compound  functional  remark  thermochemical threshold energy at 0 K [eV]
gas-phase ion-pair formation e⁻ + MoCl3(OMe) → MoCl2(OMe)⁺ + Cl⁻ + e⁻  ωB97M-V//ωB97X-D3(BJ)  not checked against measurements  7.81